crystal  space group  system  theory  formation energy [eV]
Ti6Ru7Al16  Fm-3m, No. 225  neutral missing Ru atom (site 1 of 2), relative to the pure elements, supercell of 29 atoms  PBEsol  1.4